Computed values

| Formula | Case | Functional | Remark | Apparent reaction barrier measured from the isolated neutral site and gaseous HF [eV] |
|---|---|---|---|---|
| normal Si–N bond at the polar-face nitrided SiO₂/4H-SiC interfaces | 0.3 Å into the amorphous SiO2 from interface 1, the Si face, (0001), of 4H-SiC against nitrided SiO2, total charge 0, reaction: Si-N + HF → Si-F + H-N | r²SCAN | one path at one site in one model; an end point may not be fully relaxed; more than one step, with one saddle converged; not checked against measurements | 1.68 |
| an O vacancy near the interface of Si4O5N2 on Si(001) | 4.7 Å into the amorphous Si4O5N2 from interface 1, total charge 0, reaction: among the atoms of Si-Si + HF, a step that breaks F-H and forms Si-H and Si-F | r2SCAN+rVV10 | one path at one site in one model; a more direct path may be much lower; may include a change elsewhere in the stack; not checked against measurements | 0.06 |